Computed values

DFT-HSE06 run on cubic ordered In0.875Al0.125As [No. 216], antisite arsenic on the indium sublattice (As_{In}), Wyckoff position 4a (0, 0, 0) (remark: further charges may be stable) finished: transition level above valence band (+2/+1) = 0.46 eV, transition level below conduction band (+2/+1) = 0.23 eV
DFT-r2SCAN run on monoclinic Cs2PaF7 [No. 15], (20-1) face, F-terminated, with F beneath, from the bulk band edges finished: ionization potential = 8.63 eV
r2SCAN with HSE06 band edges run on SrCuScSe3 [P21/m], F on Se's site, site 2e at 0.55 0.25 0.84, in the growth that favours it most finished: formation energy with Fermi level in mid gap = 1.69 eV
r2SCAN+rVV10 with HSE06 band edges run on shcherbinaite (V2O5), cobalt atom occupying a vanadium lattice site (Co_{V}) (remark: further charges may be stable) finished: transition level above valence band (0/-1) = 2.09 eV, transition level below conduction band (0/-1) = 1.18 eV